Calculated properties

Task: estimate the DFT-PBE result for LuZrHgGa2 (P42/mnm).
Answer: volume 20.4 Å³ per atom

Task: estimate the DFT-r2SCAN result for PdZn2 (P6222).
Answer: volume 14.0 Å³ per atom